Simulation summary

At the DFT-HSE06 level, Cr6S (P-31m) shows a frequency of the lowest Γ-point optical mode (negative values denote imaginary frequencies) of -160.9 1/cm.
At the DFT-r2SCAN level, W2MoSnC4 (P3m1) shows a formation energy per atom of 0.48 eV atom⁻¹.
According to vdW-DF-cx, Ir2GaAl (P4/mmm) has a calculated electronic band gap of 0.00 eV.
According to optB88-vdW, TiTaGaC (P-3m1) (remark: doubtful: the cell isn't fully relaxed) has a V/N of 14.1 Å^3/atom.
At the DFT-r2SCAN level, CdHg4S5 (Imm2) shows a frequency of the lowest Γ-point optical mode (negative values denote imaginary frequencies) of 19.76 1/cm.
At the MACE-MPA-0 (machine-learned potential) level, TaAgNiCu (I-4m2) (remark: without LO-TO splitting) shows a maximum zone-center phonon frequency (no LO-TO splitting) of 196 1/cm.
At the DFT-HSE06 level, Cu2CdSiS4 (Pmn21) (+1.5% uniaxial strain along [010]) shows a calculated electronic band gap of 2.36 eV. In experiments on unstrained Cu2CdSiS4 (wurtz-stannite, Pmn21), the band gap is 2.45 eV (300 K, indirect).
According to PET-OMat-S (machine-learned potential), In2GaP2As (Cm) has a frequency of the lowest Γ-point optical mode (negative values denote imaginary frequencies) of 58.59 1/cm, a κl,avg (300 K) of 21.36 W/(m·K) and an isotropic average of the lattice thermal conductivity tensor at 300 K in the absence of isotopic disorder of 21.50 W/(m·K).